Computed values

crystal  symmetry  theory  remark  result  expt.
beta-YF$_{3}$  -  hybrid DFT (HSE06)  -  computed smallest direct gap 10.26 eV  -
AgGaTeSe  I2$_{1}$2$_{1}$2$_{1}$, No. 24  hybrid DFT (HSE06)  -  computed smallest direct gap 1.32 eV  -
HgSb$_{2}$O$_{6}$  P-31m, No. 162  hybrid DFT (HSE06)  -  computed smallest direct gap 2.91 eV  -
SrPdZr$_{7}$O$_{16}$  P1, No. 1  r2SCAN0  -  computed smallest direct gap 4.42 eV; theoretical density 5.82 g/cm^3; energy above the lowest-energy combination of other phases 90 meV atom⁻¹  -
rock-salt MgSe  Fm-3m  hybrid DFT (HSE06)  -  computed smallest direct gap 3.54 eV; computed band-gap energy (incl. SOC) 2.51 eV; theoretical density 4.20 g/cm^3; energy above the lowest-energy combination of other phases 16 meV atom⁻¹  density 4.21 g/cm³ (rock salt); MgSe (zinc blende, F-43m): band gap 4.05 eV (300 K); MgSe (zincblende, F-43m): band gap 4.0 eV
NaTmMo$_{2}$O$_{8}$  P4/nnc, No. 126  DFT (r2SCAN)  4f levels left out  computed smallest direct gap 3.36 eV  -
Pb$_{4}$Bi$_{2}$Te$_{7}$  R-3m, No. 166  hybrid DFT (HSE06)  -  computed smallest direct gap 0.98 eV  -
KNbS$_{2}$  P6$_{3}$/mmc, No. 194  hybrid DFT (HSE06)  -  computed smallest direct gap 1.60 eV; computed band-gap energy (incl. SOC) 1.28 eV  -